Computed values

transition-state theory on optB88-vdW//r2SCAN+rVV10 (no better than guessing on published processes) predicts that the initial uptake of (tert-butyl)phosphine with no inhibitor on Si0.5Ge0.5(100)-(2×1), with one Cl on each dimer atom versus amorphous SiO2 with 4.1 OH per nm² (precursor at 10 Pa) (remark: r2SCAN+rVV10 missed its lab check on sticking probabilities; first steps on ideal surfaces, not a film's selectivity; one patch of a glass that a learned potential made; the limits are for a further step that takes 1 s or no time; the slab has a lower form; this approach missed its lab check on selectivity; uptake on Cl-terminated SiGe may be too low; uptake on SiO2 may be too low) has a lower limit of [log10 R_uptake(Cl-terminated SiGe) − log10 R_uptake(SiO2)] at 400 °C of 10.2, a lower limit of [log10 R_uptake(Cl-terminated SiGe) − log10 R_uptake(SiO2)] at 500 °C of 9.1, an upper bound on the base-10 logarithm of the ratio of the uptake rate on chlorine-passivated SiGe to that on SiO2 at 400 °C of 11.4 and an upper bound on the base-10 logarithm of the ratio of the uptake rate on chlorine-passivated SiGe to that on SiO2 at 500 °C of 10.1.